Computed values

- monoclinic TiTaGe₂Si₂ (C2), In substitutional on Si (In_Si) (10-fold site), 25% In: optB88-vdW DOS within ~0.4 eV of E_F 0.315 states/eV per atom
- orthorhombic osmium diboride, P substitutional on B (P_B), 1 in 16: DFT-PBE DOS within ~0.4 eV of E_F 0.240 states/eV per atom
- monoclinic TiGeSi (C2/c), (0 0 1)-oriented surface, 10.8 Å film: WC DOS within ~0.2 eV of E_F 0.652 states/eV per atom
- trigonal Bi₇AsSe₄ (P3m1): DFT-PBE cell parameter a 4.183 Å, lattice parameter c 24.39 Å